Simulation summary

r2SCAN-D4/SMD//B3LYP-D4 with no outer waters gives the ligand exchange reaction [Zn(H2O)6]²⁺ + C7H6N2 → [Zn(C7H6N2)(H2O)5]²⁺ + H2O in water (ligand, in any protonation state: benzimidazole) (remark: the same calculation in ωB97M-V/SMD missed its lab check; the method's mean absolute error on like measurements is 8.8 log units) a lg K for complex formation at 25 °C of 2.1.
ωB97M-V/SMD//B3LYP-D4 with no outer waters gives the binding of F⁻ to [TiF2(H2O)4]²⁺ in aqueous solution to form [TiF3(H2O)3]⁺ and H2O (remark: this method missed its lab check; the method's mean absolute error on like measurements is 8.1 log units) a lg K for complex formation at 25 °C of 31.5 and a ΔrG° at 25 °C of -179.7 kJ mol⁻¹.
r2SCAN-D4/SMD//B3LYP-D4 with no outer waters gives the aqueous equilibrium [Ce(H2O)9]⁴⁺ + H3SiO4⁻ ⇌ [Ce(H3SiO4)(H2O)7]³⁺ + 2 H2O (ligand, in any protonation state: silicate) (remark: the same calculation in ωB97M-V/SMD missed its lab check; the method's mean absolute error on like measurements is 8.8 log units) a lg K for complex formation at 25 °C of 24.7.
ωB97M-V/C-PCM//B3LYP-D4 with no outer waters gives the ligand exchange reaction [Hg(H2O)6]²⁺ + C3H4N2 → [Hg(C3H4N2)(H2O)5]²⁺ + H2O in water (ligand, in any protonation state: imidazole) (remark: the same calculation in ωB97M-V/SMD missed its lab check) a lg K for complex formation at 25 °C of 10.3.
r2SCAN-D4/SMD//B3LYP-D4 with 12 explicit outer waters predicts that the aqueous equilibrium [Mn(HO2)(H2O)5]⁺ + HO2⁻ ⇌ [Mn(HO2)2(H2O)4] + H2O (ligand, in any protonation state: peroxide) (remark: the same calculation in ωB97M-V/SMD missed its lab check; the method's mean absolute error on like measurements is 1.9 log units) has a lg K for complex formation at 25 °C of -0.1.
ωB97M-V/C-PCM//B3LYP-D4 with no outer waters gives [Sc(H2O)7]³⁺(aq) + C2H4NO2⁻(aq) ⇌ [Sc(C2H5NO2)(OH)(H2O)4]²⁺(aq) + 2 H2O (ligand, in any protonation state: glycinate) (remark: the same calculation in ωB97M-V/SMD missed its lab check) a lg K for complex formation at 25 °C of 29.0.
r2SCAN-D4/SMD//B3LYP-D4 with 12 explicit outer waters gives the formation of [Bi(C2H8NO)(OH)(H2O)5]³⁺ from [Bi(H2O)8]³⁺ and C2H7NO in aqueous solution with release of 2 H2O (ligand, in any protonation state: ethanolamine) (remark: the same calculation in ωB97M-V/SMD missed its lab check; the method's mean absolute error on like measurements is 1.9 log units) a lg K for complex formation at 25 °C of 4.4.
PBE0-D3(BJ)/SMD//B3LYP-D4 with 12 explicit outer waters predicts that the ligand exchange reaction [Zn(H2O)6]²⁺ + C2H4N4 → [Zn(C2H4N4)(H2O)5]²⁺ + H2O in water (ligand, in any protonation state: 3-amino-1,2,4-triazole) (remark: the same calculation in ωB97M-V/SMD missed its lab check; the method's mean absolute error on like measurements is 2.2 log units) has a lg K for complex formation at 25 °C of 3.5.
ωB97M-V/SMD//B3LYP-D4 with no outer waters gives the reaction of aqueous AgCl(H2O)2 with Cl⁻ to form AgCl2⁻ and 2 H2O (remark: this method missed its lab check; the method's mean absolute error on like measurements is 8.1 log units) a lg K for complex formation at 25 °C of 10.8 and a ΔrG° at 25 °C of -61.7 kJ mol⁻¹.
PBE0-D3(BJ)/SMD//B3LYP-D4 with no outer waters predicts that the aqueous equilibrium [Cu(H2O)4]⁺ + C2O4²⁻ ⇌ [Cu(C2O4)(H2O)]⁻ + 3 H2O (ligand, in any protonation state: oxalate) (remark: the same calculation in ωB97M-V/SMD missed its lab check; the method's mean absolute error on like measurements is 8.8 log units) has a lg K for complex formation at 25 °C of 10.5.
ωB97M-V/C-PCM//B3LYP-D4 with no outer waters gives the aqueous equilibrium [Fe(H2O)6]³⁺ + C7H5N2⁻ ⇌ [Fe(C7H6N2)(OH)(H2O)4]²⁺ + H2O (ligand, in any protonation state: benzimidazole) (remark: the same calculation in ωB97M-V/SMD missed its lab check) a lg K for complex formation at 25 °C of 35.7.
ωB97M-V/SMD//B3LYP-D4 with 12 explicit outer waters gives the displacement of H2O from neutral [MoCl4(H2O)2] by Cl⁻ in water to give the [MoCl5(H2O)]⁻ anion (remark: this method missed its lab check; the method's mean absolute error on like measurements is 1.8 log units) a lg K for complex formation at 25 °C of -2.6 and a ΔrG° at 25 °C of 14.8 kJ mol⁻¹.
PBE0-D3(BJ)/SMD//B3LYP-D4 with no outer waters gives the reaction [In(H2O)6]³⁺ + SO4²⁻ ⇌ [In(SO4)(H2O)5]⁺ + H2O in aqueous solution (ligand, in any protonation state: sulfate) (remark: the same calculation in ωB97M-V/SMD missed its lab check; the method's mean absolute error on like measurements is 8.8 log units) a lg K for complex formation at 25 °C of 16.7.
LC-ωPBE-D3(BJ)/SMD//B3LYP-D4 with no outer waters gives the solution-phase equilibrium NCS⁻ + [Cu(H2O)6]²⁺ ⇌ [Cu(NCS)(H2O)5]⁺ + H2O (solvent: water) (ligand, in any protonation state: thiocyanate) (remark: the same calculation in ωB97M-V/SMD missed its lab check; the method's mean absolute error on like measurements is 8.8 log units) a lg K for complex formation at 25 °C of 9.2.
r2SCAN-D4/SMD//B3LYP-D4 with 12 explicit outer waters gives the aqueous equilibrium [Cd(H2O)7]²⁺ + Cl⁻ ⇌ [CdCl(H2O)5]⁺ + 2 H2O (remark: the same calculation in ωB97M-V/SMD missed its lab check; the method's mean absolute error on like measurements is 1.9 log units) a lg K for complex formation at 25 °C of 3.5.
ωB97M-V/SMD//B3LYP-D4 with 12 explicit outer waters predicts that the aqueous equilibrium [Ba(H2O)9]²⁺ + C4H4O6²⁻ ⇌ [Ba(C4H4O6)(H2O)7] + 2 H2O (ligand, in any protonation state: L-tartrate) (remark: this method missed its lab check; the method's mean absolute error on like measurements is 1.8 log units) has a lg K for complex formation at 25 °C of 3.0 and a ΔrG° at 25 °C of -17.2 kJ mol⁻¹.
LC-ωPBE-D3(BJ)/SMD//B3LYP-D4 with no outer waters predicts that the aqueous binding of HPO4²⁻ to [Cu(H2O)6]²⁺ yielding [Cu(HPO4)(H2O)4] + 2 H2O (ligand, in any protonation state: phosphate) (remark: the same calculation in ωB97M-V/SMD missed its lab check; the method's mean absolute error on like measurements is 8.8 log units) has a lg K for complex formation at 25 °C of 17.7.
PBE0-D3(BJ)/SMD//B3LYP-D4 with 12 explicit outer waters gives the formation of [BiF(H2O)7]²⁺ from [Bi(H2O)8]³⁺ and F⁻ in aqueous solution with release of H2O (remark: the same calculation in ωB97M-V/SMD missed its lab check; the method's mean absolute error on like measurements is 2.2 log units) a lg K for complex formation at 25 °C of 3.3.
PBE0-D3(BJ)/SMD//B3LYP-D4 with 12 explicit outer waters gives the solution-phase equilibrium HO2⁻ + [In(HO2)(H2O)5]²⁺ ⇌ [In(HO2)2(H2O)4]⁺ + H2O (solvent: water) (ligand, in any protonation state: peroxide) (remark: the same calculation in ωB97M-V/SMD missed its lab check; the method's mean absolute error on like measurements is 2.2 log units; a structure keeps a stray imaginary mode) a lg K for complex formation at 25 °C of 1.8.
r2SCAN-D4/SMD//B3LYP-D4 with 12 explicit outer waters gives the ligand exchange reaction [Pb(H2O)6]²⁺ + C3H4N2 → [Pb(C3H4N2)(H2O)5]²⁺ + H2O in water (ligand, in any protonation state: pyrazole) (remark: the same calculation in ωB97M-V/SMD missed its lab check; the method's mean absolute error on like measurements is 1.9 log units) a lg K for complex formation at 25 °C of 1.4.
ωB97M-V/SMD//B3LYP-D4 with 12 explicit outer waters predicts that the reaction [Ga(H2O)6]³⁺ + C4H4O4²⁻ ⇌ [Ga(C4H4O4)(H2O)5]⁺ + H2O in aqueous solution (ligand, in any protonation state: succinate) (remark: this method missed its lab check; the method's mean absolute error on like measurements is 1.8 log units) has a lg K for complex formation at 25 °C of 7.5 and a ΔrG° at 25 °C of -43.0 kJ mol⁻¹.
ωB97M-V/SMD//B3LYP-D4 with 12 explicit outer waters gives the formation of [LaF(H2O)8]²⁺ from [La(H2O)9]³⁺ and F⁻ in aqueous solution with release of H2O (remark: this method missed its lab check; the method's mean absolute error on like measurements is 1.8 log units) a lg K for complex formation at 25 °C of 2.8 and a ΔrG° at 25 °C of -16.2 kJ mol⁻¹.
ωB97M-V/SMD//B3LYP-D4 with no outer waters predicts that [Ru(H2O)6]³⁺(aq) + C9H6NO⁻(aq) ⇌ [Ru(C9H6NO)(H2O)4]²⁺(aq) + 2 H2O (ligand, in any protonation state: 8-hydroxyquinolinate) (remark: this method missed its lab check; the method's mean absolute error on like measurements is 8.1 log units) has a lg K for complex formation at 25 °C of 35.8 and a ΔrG° at 25 °C of -204.5 kJ mol⁻¹.
ωB97M-V/C-PCM//B3LYP-D4 with no outer waters gives the aqueous conversion of [Cu(H2O)4]⁺ and C3H4N2 into [Cu(C3H4N2)(H2O)3]⁺ and H2O (ligand, in any protonation state: pyrazole) (remark: the same calculation in ωB97M-V/SMD missed its lab check) a lg K for complex formation at 25 °C of 5.0.
r2SCAN-D4/SMD//B3LYP-D4 with 12 explicit outer waters gives the solution-phase equilibrium C2H2N3⁻ + [Pd(H2O)4]²⁺ ⇌ [Pd(C2H3N3)(OH)(H2O)2]⁺ + H2O (solvent: water) (ligand, in any protonation state: 1,2,4-triazole) (remark: the same calculation in ωB97M-V/SMD missed its lab check; the method's mean absolute error on like measurements is 1.9 log units; a structure keeps a stray imaginary mode) a lg K for complex formation at 25 °C of 14.8.